crystal & functional & remark & result \\
\hline
Ta$_{2}$O$_{5}$–TiO$_{2}$–Nb$_{2}$O$_{5}$ glass (40.9 mol% Ta$_{2}$O$_{5}$, 54 mol% TiO$_{2}$, 5.1 mol% Nb$_{2}$O$_{5}$) & r2SCAN+rVV10 & a learned potential made the glass & isochoric specific heat capacity from harmonic phonons at 100 K 0.152 J/g·K; isochoric specific heat capacity from harmonic phonons at 150 K 0.229 J/g·K; isochoric specific heat capacity from harmonic phonons at 200 K 0.291 J/g·K; isochoric specific heat capacity from harmonic phonons at 250 K 0.337 J/g·K; isochoric specific heat capacity from harmonic phonons at room temperature 0.372 J/g·K; isochoric specific heat capacity from harmonic phonons at 400 K 0.419 J/g·K \\
Ge$_{28}$Sb$_{5}$Te$_{24}$Se$_{43}$ glass (at.%) & r2SCAN+rVV10 & a learned potential made the glass & isochoric specific heat capacity from harmonic phonons at 500 K 0.269 J/g·K; isochoric specific heat capacity from harmonic phonons at 600 K 0.271 J/g·K \\
ZrO$_{2}$-GeO$_{2}$-HfO$_{2}$ glass (molar ratio 44:37:19) & r2SCAN+rVV10 & a learned potential made the glass & isochoric specific heat capacity from harmonic phonons at 500 K 0.495 J/g·K; isochoric specific heat capacity from harmonic phonons at 600 K 0.514 J/g·K \\
amorphous Ti85Pb15 oxide & r2SCAN+rVV10 & a learned potential made the glass & isochoric specific heat capacity from harmonic phonons at 500 K 0.621 J/g·K; isochoric specific heat capacity from harmonic phonons at 600 K 0.643 J/g·K \\